At the PBE0-D3(BJ) on r²SCAN+rVV10 geometries level, the reaction Si-H + H2 → Si-H + H2 of one molecule with one Si-H bond in Si-rich hydrogenated amorphous silicon nitride (a-SiN:H, 13 at.% H, Si52N56H16 supercell) (local environment of one 1.48 Å bond selected for low product-state energy: target Si linked to 2 H and 2 N, outgoing H to 1 Si) (remark: the same calculation in r2SCAN+rVV10 missed its lab check on reaction energies; the glass is a bond-switching model; an exchange, so it measures only a rearrangement of the glass) shows a reaction energy (from the free gas and the empty glass, with the by-product removed to the gas, negative if favourable) of 0.00 eV.
According to G0W0@ωB97X-D3(BJ)//ωB97X-D3(BJ), gaseous Ru(O2CH)2 (name: bis(formato)ruthenium) (remark: not checked against measurements) has a binding energy of occupied level 19 (counted from the highest, with levels of like energy grouped) of 34.0 eV.
According to rev-vdW-DF2, the dissociation of adsorbed Rh(CH2CHCH2)3 into adsorbed Rh(CH2CHCH2)2(CH2CHCH) and H on H-precovered Rh(211) (11.2 H atoms per nm²) (surface cell area 1.78 nm²) (remark: this method missed its lab check on clean surfaces' barriers; any barrier to entering the layer is left out; only an estimate, as no saddle converged) has an energy of the transition state relative to the gas-phase reactant of -2.26 eV.
According to HSE06, Pt on a lattice site next to Sn on a lattice site (PtSi–SnSi) in diamond cubic silicon (Fd-3m) (charge -1, spin 1/2, about C1 symmetry, nucleus: Si with 4 Si at 2.36 Å, 5.9 Å from the atom with the most spin, mean of 2 alike) (remark: sensitive to the k-mesh; rough, as it's sensitive to the k-mesh; the isotropic part lacks core polarization) has an isotropic ²⁹Si hyperfine coupling a of -32.4 MHz and an axial ²⁹Si hyperfine coupling b (A∥ = a + 2b) of -3.87 MHz.